Calculated properties

Task: estimate the r²SCAN+D3(BJ) result for monoclinic XeC2O4F2 (C2/m) (ε_biax = -4.5% in the (100) plane, all other strains zero).
Answer: energy relative to the unstrained structure 9.900 meV atom⁻¹ and average in-plane stress (σxx + σyy)/2 (tensile > 0) -1.772 GPa